First-principles data

- hydroxylated (101) face of α-cristobalite SiO2 with 4.9 OH nm⁻² present as single silanols, band of the rock of CH2 bonded to C and N (mixed with the rock of CH3 bonded to C; one mode per cell) at the reacting site before the step O-Hf(NEtMe)(OH)2* + H2O → O-Hf(OH)3* + HNEtMe (earlier: Hf(NEtMe)4 binds at O-H and loses NEtMe as HNEtMe, then H2O replaces the grafted group's NEtMe with OH, releasing HNEtMe (twice)), 1.6 nm² cell: r²SCAN+rVV10 (remark: such values missed their lab check in r2SCAN+rVV10) harmonic vibrational frequency 796 cm-1, harmonic wavenumber with deuterium substituted for hydrogen 589 cm-1